Calculated properties

Q: What does r2SCAN+rVV10 give for a Hf atom (bonded to 4 Cl, and to O of the surface) of intact adsorbed HfCl4 on β-Si3N4(0001) with 6.0 OH and 6.0 NH per nm² (coverage 0.67 per nm²) (remark: the surface is metastable, as it has a lower form; a bond of the surface opens)?
A: The distance from Hf to its nearest bonded Cl neighbour is 2.33 Å, the max. Hf-Cl bond distance is 2.50 Å, the r(Hf_ads–O_surf) is 1.96 Å and the height above the topmost non-hydrogen atom of the adsorbate-free surface is 1.9 Å.